DFT results

Crystal & Functional & Remark & Electron barrier [eV] & Hole barrier [eV] \\
\hline
1L-GaS in contact with W(100) & r²SCAN+rVV10 with HSE06 band edges & the sheet didn't stay whole; this method failed a lab check: a barrier's change between two contacts, against spectra & 1.659 & 1.616 \\